Hf5Al2N3 in #166 was studied in DFT (PBEsol), where its bulk modulus equals 180 GPa.
Within r2SCAN meta-GGA, C40 TiSi2 (at 3 GPa) is found to have a change in volume of -1.900 %.
Sc2Ni9Ga in #123 (biaxially strained by +1.2% in the (001) plane) was studied in DFT-LDA, where its net moment equals 0.02 μB/atom.
C6H6N4O2 in P-1 was studied in HSE06+BSE, where its binding energy of the lowest direct exciton equals 2.396 eV and its energy of the lowest bright exciton equals 3.028 eV.